Calculated properties

Sc3NiZn2 (No. 123) was studied in r2SCAN, where its colour CIELAB (L*) equals 71, its colour CIELAB (a*) equals -1, its colour CIELAB (b*) equals 0.00 and its colour CIELAB (C*) equals 1.

Within r2SCAN, SrMg3In9 (No. 12) is found to have a states at the Fermi level per eV per atom of its element (Sr 4d) of 0.33, a states at the Fermi level per eV per atom of its element (In 5s) of 0.13 and a states at the Fermi level per eV per atom of its element (In 5p) of 0.33.

HfMn2 (R-3m) was studied in r2SCAN, where its states at Fermi level with spin-orbit coupling equals 0.63 per eV per atom and its cohesive energy with spin-orbit coupling equals 4.32 eV/atom.

GdHS (P-6m2) was studied in r2SCAN, where its electron density of states mass equals 0.45 m_e, its effective density of conduction states at 300 K equals 7.5e+18 per cm³, its distance to the next conduction band of its spin equals 0.56 eV, its hole mass equals 0.34 m_e, its hole density of states mass equals 0.43 m_e and its effective density of valence states at 300 K equals 7e+18 per cm³.